chalcopyrite magnesium silicon phosphide
functional: r²SCAN
enthalpy of formation: -0.53 eV/atom

AgFr2Cl5 (P4/mmm, No. 123)
functional: r²SCAN
enthalpy of formation: -1.36 eV/atom

AlNiMo (P-6m2, No. 187)
functional: SevenNet-0 (machine-learned potential)
enthalpy of formation: -0.25 eV/atom

As3Se2 (R-3m, No. 166)
functional: GGA-PBEsol
enthalpy of formation: -0.04 eV/atom

Al2GaP2Sb (I-4m2, No. 119)
functional: PET-MAD-S 1.6+D3(BJ) (machine-learned potential)
enthalpy of formation: -0.42 eV/atom

rhombohedral β-CuCNS
functional: PET-OMat-S+D3(BJ) (machine-learned potential)
enthalpy of formation: 0.11 eV/atom

V2HfC3 (P-3m1, No. 164)
functional: AM05
enthalpy of formation: -0.58 eV/atom

HfTe2Se (P21/m)
functional: DFT-LDA
remark: doubtful: it includes the strain energy of another functional's geometry
enthalpy of formation: -0.79 eV/atom

TaZrScO6 (P42nm, No. 102)
functional: GGA-PBEsol
enthalpy of formation: -3.31 eV/atom

Ca2CdIBr5 (Cm)
functional: HSE06+D3(BJ)
enthalpy of formation: -1.99 eV/atom

Au2Pd2SnSb (I4mm)
functional: SOGGA11
enthalpy of formation: -0.30 eV/atom

ZrTaRu2 (Fm-3m)
functional: HSE
enthalpy of formation: -0.65 eV/atom

AlIn2N3 (Pm, No. 6)
functional: r²SCAN
enthalpy of formation: -0.53 eV/atom

ordered BeZn0.5Cd0.5Se2 (Pm, No. 6)
functional: r2SCAN+D3(BJ)-ATM
enthalpy of formation: -0.82 eV/atom

Sr2ZnO2ClBr (I4mm)
functional: r2SCAN+D3(BJ)
enthalpy of formation: -2.56 eV/atom

Zn3MnBa4Ge4 (I-42m, No. 121)
functional: DFT-LDA
remark: doubtful: it includes the strain energy of another functional's geometry
enthalpy of formation: -0.39 eV/atom

AlSe (Fm-3m)
functional: RPA@r2SCAN
enthalpy of formation: -0.54 eV/atom

AlNi2Zr2Sb (I-42d, No. 122)
functional: HSE
enthalpy of formation: -0.81 eV/atom

ordered Cs0.5Rb0.5NaZrO3 (Amm2, No. 38)
functional: MACE-MPA-0 (machine-learned potential)
enthalpy of formation: -2.59 eV/atom

Ni3PtGe2 (P4mm, No. 99)
functional: HSE
remark: doubtful: it includes the strain energy of another functional's geometry
enthalpy of formation: -0.40 eV/atom

TaNbPd4 (Pmmm)
functional: optB88-vdW
remark: doubtful: it includes the strain energy of another functional's geometry
enthalpy of formation: -0.46 eV/atom

HgLi2SiS2Se2 (C2, No. 5)
functional: SCAN
remark: doubtful: it includes the strain energy of another functional's geometry
enthalpy of formation: -0.90 eV/atom

CdSnZn2Te4 (I-4)
functional: HSE
remark: doubtful: it includes the strain energy of another functional's geometry
enthalpy of formation: -0.41 eV/atom

ScLi2RbP2 (P-3m1, No. 164)
functional: HSE
enthalpy of formation: -0.91 eV/atom